DFT results

r2SCAN predicts that orthorhombic yttrium orthoaluminate (YAlO3) [Pbcm] has a magnetic moment per atom of 0.0 μB per atom. r2SCAN predicts that CaCdBe(SO4)F4 [Pmma] has a magnetic moment per atom of 0.0 μB per atom. r2SCAN gives trigonal Sc6Ta3C8Br [P-3m1] a magnetic moment per atom of 0.0 μB per atom. r²SCAN+rVV10 gives CuMg3AlTe5 [C222] a magnetic moment per atom of 0.0 μB per atom. r2SCAN predicts that Sc2ZrN [P63/mmc] has a magnetic moment per atom of 0.0 μB per atom. r2SCAN gives rhombohedral gadolinium metaborate (GdB3O6) [R3] (remark: the magnetic order is undecided) a magnetic moment per atom of 0.7 μB per atom. r2SCAN predicts that tetragonal Nb5Tc4Ir [P4/mmm] has a magnetic moment per atom of 0.0 μB per atom. r²SCANh predicts that tetragonal InAlSb2 [P-4m2] has a magnetic moment per atom of 0.0 μB per atom. r2SCAN predicts that orthorhombic Mn4ScN5 [Immm] has a magnetic moment per atom of 0.0 μB per atom. r²SCAN+U+rVV10 gives triclinic Co16MoO4(TeO6)4(TeO3)3 [P1] a magnetic moment per atom of 0.2 μB per atom. r2SCAN predicts that hexagonal Ni2SbTe2 [P63/mmc] has a magnetic moment per atom of 0.0 μB per atom. r²SCAN+rVV10 predicts that cubic Li6CdTe4 [Fd-3m] has a magnetic moment per atom of 0.0 μB per atom. r2SCAN predicts that orthorhombic NiPtP4 [Pna21] has a magnetic moment per atom of 0.0 μB per atom. r2SCAN predicts that monoclinic Na4Al3Ge3O12(NO2) [Cc] has a magnetic moment per atom of 0.0 μB per atom. r2SCAN predicts that orthorhombic Ni5Ga2P [Cmmm] has a magnetic moment per atom of 0.0 μB per atom. r2SCAN predicts that tetragonal lead dioxide (PbO2) [P4/nmm] has a magnetic moment per atom of 0.0 μB per atom.